Simulation summary

- low-density amorphous structure of InGaZnO4 at 5.24 grams per cubic centimetre, O atom (neighbours Ga at 1.85 Å (which has 4 O), Ga at 1.93 Å (5 O), Zn at 2.12 Å (4 O), In at 2.25 Å (6 O); 3.6 Å from the defect) at an O vacancy (charge 0; the missing O was bonded to 2 In and 1 Ga; nearest metals In at 1.7 Å, In at 1.8 Å, Ga at 2.2 Å, Ga at 2.9 Å and In at 3.4 Å), broadened by 1 eV, energy scale aligned to the experimental peak of ZnO: LAK with a full core hole on r²SCAN geometries (remark: not checked against measurements; a learned potential made the glass) peak cross-section of the O K-edge absorption (1st of 3 peaks) 0.83 Mb, peak cross-section of the O K-edge absorption (2nd of 3 peaks) 1.10 Mb, peak cross-section of the O K-edge absorption (3rd of 3 peaks) 0.77 Mb